First-principles data

Compound; System; Functional; Remark; Q_Bader(K) at the initial minimum of the migration path [e]; Initial-state total magnetic moment for migration [Bohr magnetons]; Closest-atom distance from K at the starting site for migration [Å]; Lattice strain energy of the amorphous network before the migration jump [eV]
K atom inserted into amorphous TeO2; +1 charge state, average over supercells; r²SCAN; a learned potential made the glass; 0.85; 0.0; 2.47; 0.59